{"compound": "Y2WIr3", "space_group": "R-3m", "system": "(21-31) surface plane", "method": "DFT-r2SCAN", "surface energy [J/m2]": 2.25}
{"compound": "Cu6Ge", "space_group": "R-3m", "system": "(20-25) surface plane", "method": "DFT-r2SCAN", "surface energy [J/m2]": 1.49}
{"compound": "CsPt3In4Ga", "space_group": "P6/mmm", "system": "(0001) surface, another cut", "method": "r²SCAN+rVV10", "remark": "perhaps lowered by a distortion", "surface energy [J/m2]": 0.41}
{"compound": "InAl2Cl7", "space_group": "C2", "system": "(1 1 -1) surface plane", "method": "DFT-r2SCAN", "surface energy [J/m2]": 0.04}
{"compound": "PdGa20Sn4O40", "space_group": "C2/m", "system": "(2 0 -1) surface plane", "method": "DFT-r2SCAN", "surface energy [J/m2]": 0.82}
{"compound": "Pb3Ir3O11", "space_group": "Pn-3", "system": "(110) surface", "method": "DFT-r2SCAN", "surface energy [J/m2]": 0.94}
{"compound": "LaNiSi2", "space_group": "Cmcm", "system": "(1 1 0) surface plane, spin-unpolarized", "method": "DFT (LDA)", "surface energy [J/m2]": 1.57}
{"compound": "WPN", "space_group": "P63mc", "system": "(10-13) surface plane", "method": "DFT-r2SCAN", "remark": "may be polar", "surface energy [J/m2]": 2.27}
{"compound": "PbMg7PdSn15O40", "space_group": "Pm", "system": "(120) surface", "method": "DFT-r2SCAN", "remark": "may be polar", "surface energy [J/m2]": 0.86}
{"compound": "Ba2BiNbO6", "space_group": "Cmc21", "system": "(2 2 1) surface plane", "method": "DFT-r2SCAN", "surface energy [J/m2]": 0.50}
{"compound": "Pb2AcBr2F5", "space_group": "P4/nmm", "system": "(1 0 3) surface plane", "method": "r²SCAN+rVV10", "surface energy [J/m2]": 0.56}
{"compound": "SrSnSe2", "space_group": "R-3m", "system": "(10-17) surface", "method": "r²SCAN+rVV10", "surface energy [J/m2]": 0.38}